compound	space group	system	functional	remark	result
NaMoF6	Fm-3m	-	SOGGA	-	density of states within about 0.2 eV of the Fermi level 0.972 states/eV per atom; spin polarisation near the Fermi level 100 %; largest spin moment on one atom 0.828 μB
YScCSe(11-20)	No. 160	film thickness 3.6 Å	DFT-HSE06	-	ionization energy 4.17 eV
UNi2Al3	No. 65	neutral Vac_Al defect (site 1 of 2), periodic cell with 36 atoms	DFT-PBEsol	-	mean outward shift of the defect site's first shell of neighbours -0.133 Å; largest shift of a host atom 0.316 Å
ordered Ge0.5Si0.5NbSb	No. 115	-	r²SCAN+SOC	-	density of states within about 0.4 eV of the Fermi level 0.215 states/eV per atom
Sr5SnSe6	C2/m	(010) surface, 13.1 Å film	DFT-PBEsol	-	surface energy 0.72 J/m2
Sr2TiTaO6	No. 225	neutral Vac_Sr defect, periodic cell with 30 atoms	DFT-HSE06	-	density of states within about 0.4 eV of the Fermi level 0.151 states/eV per atom
La5FeAg2(010)	No. 55	film thickness 12.2 Å	AM05	-	density of states within about 0.2 eV of the Fermi level 0.973 states/eV per atom
Li4IrO4(110)	No. 87	film thickness 10.1 Å	r²SCAN+D3(BJ)-ATM	not the ground state	surface energy 0.82 J/m2
Zr3Ir2RhAl3	No. 157	neutral Al_Ir defect, supercell size: 27 atoms, reference: pure elements	r²SCAN+SOC	doubtful: it includes the strain energy of another functional's geometry	defect formation energy 1.45 eV
HfTaNb	I4mm	(100) surface, 8.4 Å film	PET-MAD-S 1.6 (machine-learned potential)	-	surface energy 2.33 J/m2
Pt8Al(100)	No. 139	film thickness 12.4 Å	DFT-r2SCAN	-	density of states within about 0.2 eV of the Fermi level 1.043 states/eV per atom
Hf2SnSe5Te	Cm	sheet, 1 layer	DFT (LDA)	-	density of states within about 0.2 eV of the Fermi level 0.190 states/eV per atom
CaIrSn	P4/nmm	(100) surface, 11.0 Å film	DFT-PBEsol	-	work function 3.46 eV
SrRuSi3	No. 107	-	r²SCAN+SOC	-	density of states within about 0.2 eV of the Fermi level 0.445 states/eV per atom
Pd7InGe2	No. 69	-	MVS	-	density of states within about 0.4 eV of the Fermi level 0.296 states/eV per atom
FeIr2Rh(100)	No. 119	film thickness 3.8 Å	PBEsol+DMFT	-	computed band gap 0.00 eV
MgAl2Se4	I-42m	P substituting for Se, 1 in 20	r²SCAN+D4	doubtful: it includes the strain energy of another functional's geometry	substitution energy 2.06 eV
RhAsTe	No. 29	-	DFT-PBEsol	-	energy of formation -0.53 eV/atom
BaScAuS3(110)	No. 63	film thickness 3.8 Å	HISS	-	computed smallest direct gap 3.002 eV
ScHfRhCo	No. 216	Ir_Rh defect, 1 out of 8	HISS	-	density of states within about 0.4 eV of the Fermi level 0.277 states/eV per atom; spin polarisation near the Fermi level 67.87 %; net spin moment of the cell 8.141 μB; largest spin moment on one atom 1.731 μB
ordered Ta0.5Nb0.5WCo6	No. 156	-	PBEsol+DMFT	-	largest lasting moment of a d shell in the paramagnet 0.233 μB; largest instantaneous moment of a d shell 1.732 μB
Hf2TiSe4Te2	No. 8	2D form, 1L	r²SCAN+D3(BJ)	-	cleavage energy 0.35 J/m2
In5N2As2Sb	No. 8	-	HSE12s	-	density of states within about 0.4 eV of the Fermi level 0.087 states/eV per atom
Ta4FeP	P4/mcc	Nb substituting for Ta, 1 in 16	DFT-r2SCAN	-	density of states within about 0.4 eV of the Fermi level 0.755 states/eV per atom
Ti2MnTe6	No. 12	2D form, N = 2 layers	HISS	doubtful: this k-mesh is coarse for a metal	work function 5.20 eV
CaAg3Ga3(010)	No. 11	film thickness 10.9 Å	mBEEF	-	work function 3.97 eV
Ti2Si3	No. 69	neutral H_i defect, in the silicon-rich limit, using a cell of 30 atoms	DFT-PBEsol	-	defect formation energy 0.31 eV
PdAu5	No. 10	-	DFT-PBEsol	-	density 18.29 g/cm³; mean distance from Pd to its 12 nearest neighbours 2.849 Å
KRh2P2(100)	No. 139	film thickness 3.9 Å	DFT-r2SCAN	-	surface energy 1.11 J/m2
W2MoSe2Te4	No. 187	neutral Se_Te defect (site 1 of 2), supercell size: 36 atoms, reference: pure elements	vdW-DF3-opt2	-	defect formation energy -0.81 eV
Li2Ba2SbBi	P-6m2	-	DFT-PBEsol	-	bulk modulus 31 GPa
Pd3Pt3AlIn	No. 12	-	DFT (LDA)	doubtful: it includes the strain energy of another functional's geometry	energy of mixing from Pd6AlIn and Pt6AlIn in the Fm-3m structure -6.015 meV/atom